Calculated properties

A C–O defect pair (C_i–O_i) in diamond cubic silicon in Fd-3m, cubic (net spin 1 μB at charge +1 and 0 μB at charge 0) was studied in HSE06 + one-dimensional multiphonon theory (remark: other routes probably dominate; such values missed their lab check badly, and real capture can be far faster), where its direct multiphonon capture cross-section at 150 K (hole capture at charge 0) equals 4.4e-17 cm², its direct multiphonon capture cross-section at 450 K (hole capture at charge 0) equals 1.6e-16 cm², its direct multiphonon capture coefficient at 300 K (hole capture at charge 0) equals 1.3e-09 cm³/s and its activation energy of the capture cross-section near 300 K (hole capture at charge 0) equals 0.04 eV. aqueous [Mn(HO2)(H2O)5]⁺ (octahedral, sextet, ligand bound by 1 O, protonated at O; ligand, in any protonation state: peroxide) was studied in ωB97M-V/SMD//B3LYP-D4 with no outer waters, where its Wiberg bond order from Mn to the ligand's O equals 0.27, its lowest Wiberg bond order from Mn to water equals 0.13 and its highest Wiberg bond order from Mn to water equals 0.14. A Zn atom (bonded to 4 O; 3.97 Å from the defect) at an O vacancy (charge 0; the missing O was bonded to 1 In, 1 Ga and 2 Zn; nearest metals Ga at 1.6 Å, Zn at 1.7 Å, In at 2.4 Å, Zn at 2.6 Å and Zn at 3.3 Å) in amorphous In-Ga-Zn-O (In:Ga:Zn = 1:1:4) was studied in DFT (r2SCAN) (remark: not checked against measurements; a learned potential made the glass; with the core hole its sign may differ), where its initial-state Zn 1s binding-energy shift (relative to its element's mean in the defect-free film) equals -0.15 eV and its initial-state Zn 1s binding-energy shift (relative to the same atom without the defect) equals 0.09 eV. An O–O defect pair (O_i–O_i) in monoclinic hafnium oxide in P21/c, monoclinic (charge -1, spin 1/2, about C1 symmetry, nucleus: O with 1 O at 2.01 Å and 3 Hf at 2.08 to 2.25 Å, 2.01 Å from the atom with the most spin) was studied in r²SCAN on HSE06 geometries (remark: this charge is never the stable one), where its quadrupole coupling eQVzz/h of ¹⁷O equals -4.23 MHz and its net spin on the atom (in its Voronoi cell) equals 0.403 electrons. gaseous PtCl2(CO)2 was studied in PBE0-D3(BJ), where its Pt-C distance (centre to ligand) equals 1.88 Å, its Pt-Cl distance (centre to ligand) equals 2.279 Å, its intrinsic atomic orbital charge on the central Pt equals 0.80 e and its Bader charge on the central Pt equals 0.75 e. Within r²SCAN+rVV10, a free-standing (101) film of 6 cation layers cut from tetragonal (P42/nmc) Hf0.5Zr0.5O2 (indexed on a 3.6 × 3.6 × 5.2 Å cell, Hf and Zr in alternate planes, bare, doped with 2 Gd for Hf and 1 O vacancy per 45 Å² cell, dopants in the second cation layer) (remark: not checked against measurements) is found to have a solution energy (taking up bixbyite Gd2O3 and giving off monoclinic HfO2) of -0.741 eV per Gd and a change on doping in the vacuum-level step (face near the dopants minus far face) of -1.16 eV. Within r²SCAN+rVV10, adsorbed BCl3 on the Si0.5Ge0.5(100)-2×1 surface with singly Cl-terminated dimers (one Cl per dimer atom) (coverage 0.82 per nm², intact) (remark: one random arrangement of the alloy) is found to have a shortest nonbonded distance from adsorbate B to surface Cl of 3.29 Å and a largest change in B-Cl bond length on adsorption of 0.004 Å. K on C's site in 3C-SiC in F-43m was studied in DFT (r2SCAN), where its distance from the K atom to its nearest neighbour, Si (charge +4) equals 2.58 Å, its displacement of the K atom from the lattice site (charge +4) equals 0.05 Å, its distance from the K atom to its nearest neighbour, Si (charge +3) equals 2.61 Å, its displacement of the K atom from the lattice site (charge +3) equals 0.06 Å, its distance from the K atom to its nearest neighbour, Si (charge +2) equals 2.62 Å and its displacement of the K atom from the lattice site (charge +2) equals 0.06 Å. Within HSE06-D3(BJ) on r²SCAN+rVV10 geometries, one H2 molecule on free-standing monolayer h-BN with a single B vacancy (remark: r2SCAN+rVV10 missed its lab check on the few such cases measured; one such state, which may not be the lowest) is found to have an energy relative to the free gas (dissociated and chemisorbed) of -5.63 eV. Within PBEsol ΔSCF on r²SCAN+rVV10 geometries, a C atom (in C4H12NO3Si; bonded to 3 H and Si; one of 2 alike) of the adsorbed product of the step O-SiMe2(NMe2)* + O3 → O-SiMe2(NMeCH2-OOOH)* (earlier: SiMe2(NMe2)2 binds at O-H and loses NMe2 as HNMe2) on low-cristobalite SiO2 (101) facet terminated by single silanols at 4.9/nm² (coverage 0.61 per nm²) (remark: its lab check passed, but had no case like this; the product may have lower forms) is found to have a core-level C 1s binding energy (from the vacuum level of the adsorbate-free surface, calibrated to one measured line) of 289.82 eV. Within rev-vdW-DF2, intermetallic Sc2Al in P63/mmc, hexagonal (remark: not checked against measurements) is found to have a harmonic free energy of formation at 200 °C of -0.362 eV/atom, a harmonic free energy of formation at 300 °C of -0.360 eV/atom and a harmonic free energy of formation at 400 °C of -0.359 eV/atom. atomic P adsorbed on Si-terminated C54-TiSi2(111) was studied in rev-vdW-DF2, where its net Bader charge on the adsorbate equals -1.16 e, its work function change on adsorption (one adsorbate per 1.36 nm²) equals 0.09 eV and its highest harmonic wavenumber of the adsorbate equals 303 cm-1.